First-principles data

With transition-state theory on r²SCAN+rVV10, we obtain for the reaction O-MoCl2(OH)2* + H2O → O-MoCl(OH)3* + HCl (co-reactant's ligand exchange; following O-H* + MoCl5 → O-MoCl4* + HCl and then O-MoCl4* + H2O → O-MoCl3(OH)* + HCl and then O-MoCl3(OH)* + H2O → O-MoCl2(OH)2* + HCl; the grafted Mo is bonded to one O of the surface) on α-cristobalite SiO2(101) with single silanols (one OH per surface Si) at 4.9 per nm² (cell cross-section 1.63 nm² parallel to the surface) (remark: this method missed its lab check on barriers; a lower path may exist; other bonds change too; the products lie above the transition state) a common logarithm of the rate constant in s⁻¹ for the adsorbed reactant to cross the barrier at 300 °C of 6.5 and a common logarithm of the rate constant in s⁻¹ for the adsorbed reactant to cross the barrier at 400 °C of 7.4.
Calculations on the reaction SiH2* → SiH* + H* (decomposition of an adsorbed fragment; the group's H moves to a surface Si atom that is bonded to its site) bridging neighbouring atoms of two dimers in one row (Si and Si) on otherwise bare Si(001)-(2×1) strained +1.5% in plane (cell cross-section 2.44 nm² parallel to the surface) with transition-state theory on rev-vdW-DF2//r²SCAN+rVV10 (remark: r2SCAN+rVV10 missed its lab check on barriers; a bare dimer is flat rather than buckled in some state; a state with two lone dangling bonds may have a lower, spin-polarized form; its electronic state is in doubt; on this stretched face a flat dimer may be lower) yield a decadic logarithm of the kinetic constant for passing over the barrier, k in s⁻¹, at 400 °C of 8.0, a decadic logarithm of the kinetic constant for passing over the barrier, k in s⁻¹, at 600 °C of 9.2, a decadic logarithm of the kinetic constant for passing over the barrier, k in s⁻¹, at 800 °C of 10.0 and a decadic logarithm of the kinetic constant for passing over the barrier, k in s⁻¹, at 1000 °C of 10.5.
Calculations on the etch step (*Si)2Ge(OH)2 + H2O(g) + H2O(g) → (*Si)Ge(OH)3 + *SiH + H2O(g) (H2O breaking the Ge-Si back bond, with a second H2O as the proton's relay; once the site has reacted with 1 H2O) on Si0.5Ge0.5(100)-(2×1), with one H on each dimer atom (at the Ge that starts bonded to O at 1.79, O at 1.81, Si at 2.40 and Si at 2.41 Å, whose 2.40 Å bond breaks, 1.22 nm² cell) with transition-state theory on HSE06-D3(BJ)//r²SCAN+rVV10 with a ωB97M-V cluster correction (remark: r2SCAN+rVV10 missed its lab check on barriers; one random arrangement of the alloy) yield a log10 of the rate constant in s⁻¹ for passage from the adsorbed state through the TS at 25 °C of -26.4, a log10 of the rate constant in s⁻¹ for passage from the adsorbed state through the TS at 250 °C of -10.1 and a log10 of the rate constant in s⁻¹ for passage from the adsorbed state through the TS at 600 °C of -1.5.